Calculated properties

## Ba₃Nb₂Mo₂O₁₂ (No. 122)
GGA-PBEsol results
mass density: 6.39 g/cm³
E_compound − E_competing phases: 17 meV atom⁻¹
DOS(EF): 0.24 per eV per atom

## Cu₂₀Be₆Si (No. 225)
r2SCAN meta-GGA results
enthalpy of formation: 0.00 eV per atom

## InCmO₃ (No. 161)
HSE06 hybrid DFT results
theoretical Eg^dir: 3.68 eV
theoretical Eg (with SOC): 3.01 eV

## w-BN (No. 186)
r2SCAN meta-GGA results
mass density: 3.49 g/cm³
E_compound − E_competing phases: 78 meV atom⁻¹
energy of cohesion: 6.79 eV per atom
experimental value: density 3.48 g/cm³ (wurtzite, 300 K); BN (phase not stated): cohesive energy 309 kcal/mol

## CaPbSb₂O₈ (No. 44)
r2SCAN meta-GGA results
mass density: 6.61 g/cm³
energy of cohesion: 4.40 eV per atom

## Pt3P4 (Cc)
r²SCAN+rVV10 results
enthalpy of formation: -0.66 eV per atom

## TmB₁₃C (No. 46)
r2SCAN meta-GGA results
remark: 4f levels left out
theoretical band gap: 0.10 eV

## SnMo2O6 (P21/c)
r2SCAN meta-GGA results
mass density: 6.60 g/cm³
E_compound − E_competing phases: 14 meV atom⁻¹
energy of cohesion: 5.52 eV per atom
DOS(EF): 0.13 per eV per atom